Simulation summary

1. C2N2Se (Cmce), at 8 GPa: HSE06+D3(BJ) (remark: without LO-TO splitting) ω_max(Γ) 2359 1/cm
2. Ca2ZnWO6 (R3): DFT-HSE06 computed VBM–CBM gap 4.89 eV
3. W2TiMoSe8 (Pmm2): rev-vdW-DF2 density of states N(E) averaged over approximately EF ± 0.4 eV 0.359 states/eV per atom
4. Ba4HfSn2RuO12 (R-3m): BEEF-vdW largest local spin magnetic moment μ_spin 1.415 Bohr magnetons
5. HfSnPt2S8 (C2/m): PET-OMat-S (machine-learned potential) average volume per atom 22.2 Å³ per atom
6. K2SiAs2 (Ibam): DD-r2SCANH computed VBM–CBM gap 2.10 eV
7. SbB3P3As (Cm): DFT-PBEsol E_form 0.17 eV atom⁻¹
8. K2GeClBr5 (I4mm): DFT-PBEsol me* 0.29 m₀
9. PdAuCu3 (C2/c): r2SCAN+rVV10 density of states N(E) averaged over approximately EF ± 0.2 eV 0.288 states/eV per atom
10. SrTaH7 (P21/m): DFT (LDA) computed minimum vertical band gap 1.373 eV
11. beta-BBO (barium borate): DFT-HSE06 computed minimum vertical band gap 6.679 eV
12. L12 trinickel silicide: DFT-PBEsol C44 148.2 GPa, Poisson's ratio (Voigt–Reuss–Hill average) 0.288, vL (polycrystal) 6.992 km s⁻¹, transverse elastic wave velocity in the polycrystal 3.817 km s⁻¹, Debye temperature from elastic constants 581.3 K
13. body-centered cubic elemental silver, at 5 gigapascals: DFT-r2SCAN density of states N(E) averaged over approximately EF ± 0.2 eV 0.266 states/eV per atom, Fermi velocity averaged over the Fermi surface 14.47 10⁵ m/s
14. ordered In0.5Al0.5Cl3 (C2): EV93 Im(ñ) at 193 nm 0.260, long-wavelength index of refraction (isotropic average) 1.712
15. ZrTi2MoZn2 (Cmmm), -1.5% strain applied along the [001] axis: DFT-r2SCAN density of states N(E) averaged over approximately EF ± 0.2 eV 0.848 states/eV per atom, strain energy 1.157 meV/atom, uniaxial tensile stress (negative in compression) -1.538 GPa
16. Al2TeO6 (P-31m), (11-20) biaxial strain, ε = -1.5%: HSE03 computed minimum vertical band gap 3.712 eV
17. CeSn (Pm-3m): MACE-MPA-0 (machine-learned potential) E_form -0.51 eV atom⁻¹
18. MgZn5Se2Te4 (P3m1), (0001) biaxial strain, ε = +2.4%: DFT-HSE06 (0001) out-of-plane strain -1.353 %
19. Ba2Mn3O5 (Immm): PBEsol+DMFT largest paramagnetic-state d-shell local moment at long times 4.799 Bohr magnetons, maximum equal-time d-shell moment 4.820 Bohr magnetons
20. Cd7S3Te4 (R3m): DFT-r2SCAN computed minimum vertical band gap 0.410 eV
21. ordered Sn0.25Ge0.75Se0.5Te0.5 (R3m), -2.25% strain applied along the [1-100] axis: rev-vdW-DF2 strain energy 2.746 meV/atom, uniaxial tensile stress (negative in compression) -1.444 GPa
22. CdTaNi2 (P4/mmm): DFT-HSE06 Debye temperature from elastic constants 321.4 K
23. CoPtCu5 (R3m): DFT-r2SCAN density 11.13 g cm⁻³, mean nearest-neighbour distance 2.532 angstrom, lattice parameter a 2.591 angstrom, c 44.01 angstrom, ⟨d⟩ from the Cu site to its 12 NNs 2.575 angstrom
24. CdTiN2 (Pna21): DFT-PBEsol E_form -0.77 eV atom⁻¹
25. ordered Hf1.5Zr0.5C (Pm): DFT-r2SCAN density of states N(E) averaged over approximately EF ± 0.2 eV 0.557 states/eV per atom
26. CaTlInPbCl6 (R3): DFT-HSE06 (remark: doubtful) me* 1.21 m₀
27. La3Ru2NiSn3 (P-62m): MACE-MPA-0 (machine-learned potential) (remark: doubtful: the cell is unstable against strain in DFT) C44 32.40 GPa, Poisson's ratio (Voigt–Reuss–Hill average) 0.345
28. Pt2CuAl (P2/m), +2% strain applied along the [001] axis: AM05 computed VBM–CBM gap 0.00 eV
29. Ru2In3Pb (Pmna): DFT-r2SCAN density 9.635 g cm⁻³, mean nearest-neighbour distance 2.763 angstrom, lattice parameter a 6.180 angstrom, cell parameter along the b axis 6.485 angstrom, c 6.483 angstrom
30. TiWO5 (Cm): rSCAN computed VBM–CBM gap 1.29 eV
31. TiMo4In (F-43m): PET-OMat-S (machine-learned potential) minimum optical phonon frequency ω_min at the Γ point (imaginary modes negative) 126.9 1/cm
32. YInC3N6 (Cm): PET-OMAD-S (machine-learned potential) average volume per atom 12.0 Å³ per atom